DFT results

r²SCAN run on HfO2 [Pca21], As on O's site, on the 4a site with 3 Hf + 1 O neighbours at a mean 2.21 Å finished: nearest-neighbor As-O distance (charge state +7) = 1.81 Å, displacement of As from the lattice site in charge state +7 = 1.76 Å
DD-RSH-CAM run on ordered inverse spinel Zn2SnO4 [P4_122], As-for-Zn substitution (As_{Zn}), Wyckoff 4a site, 6-fold coordinated by O, mean neighbour distance 2.13 Å (remark: this charge state isn't settled) finished: nearest-neighbor As-O distance (charge state +3) = 1.81 Å, displacement of As from the lattice site in charge state +3 = 0.09 Å, nearest-neighbor As-O distance (charge state +1) = 1.82 Å, displacement of As from the lattice site in charge state +1 = 0.10 Å